Computed values

Formula, Theory, Remark, Share of linked metal-oxygen polyhedra that share a corner [%], Share of linked metal-oxygen polyhedra that share an edge [%], Share of linked metal-oxygen polyhedra that share a face [%]
"amorphous oxide of indium and lanthanum, metal atomic ratio 5:1", r2SCAN, a learned potential made the glass; not checked against measurements, 62, 34, 3